Simulation summary

Pt$_{3}$Sc$_{5}$ (P6$_{3}$/mcm) by r2SCAN => bare conduction-electron plasma energy E$_{p}$ 2.42 eV, lowest principal unscreened plasma frequency 1.98 eV, lowest plasmon energy 10.90 eV, −ε′/ε″ (633 nm) 0.35, solar-weighted absorptance of an optically thick sample 42 %, visible light transmittance of a 10 nm film 31 %